First-principles data

hexagonal NaPtB (P-6m2) by r²SCAN, from the optical spectrum -> intraband plasma frequency 6.88 eV
cubic Pa4Co4InSn3 (P-43m) by r2SCAN -> mass density 10.62 g/cm3, energy relative to the most stable decomposition products 48 meV/atom, E_coh 5.03 eV/atom, DOS(EF) 0.61 per eV per atom
B2 NiSi by r2SCAN -> mass density 6.57 g/cm3, energy relative to the most stable decomposition products 239 meV/atom, E_coh 4.90 eV/atom, DOS(EF) 0.21 per eV per atom; vs experiment: NiSi (B31 (MnP type), Pnma): density 5.86 g/cm³
tetragonal K2In3 (I4/mmm) by r²SCAN+rVV10 -> average volume per atom 35.0 Å^3/atom